PBEsol predicts that the (110) tetragonal VTaC₂ surface (P4/mmm) (6.5 Å film) has a mean nearest-neighbor separation of 2.082 Å, a film thickness (nucleus to nucleus) of 4.462 Å and a shortest interatomic distance of 1.965 Å.
PBE+D3(BJ) gives a neutral vacant Se site (site 4 of 4) in orthorhombic NbW₃Se₈ (Pmm2) (24-atom cell) (remark: doubtful: the average over energy may be far from the value at the Fermi level itself, and can even change the other way) a density of states within about 0.4 eV of the Fermi energy of 0.198 states/eV per atom.